DFT results

When FeNi3Zn (C2/m) is calculated with r2SCAN with spin–orbit coupling, the magnetic anisotropy constant K is 0.17 MJ/m³, the magnetic anisotropy energy (MAE) is 0.015 meV per magnetic atom, the magnetocrystalline anisotropy field μ₀H_A is 0.45 T, the hardness parameter κ is 0.48 and the theoretical (BH)_max is 183 kJ/m³.

When orthorhombic GaRu₆V₅ (Cmmm, no. 65) is calculated with r2SCAN with spin–orbit coupling, the magnetic anisotropy constant K is 0.020 MJ/m³ and the magnetic anisotropy energy (MAE) is 0.0050 meV per magnetic atom.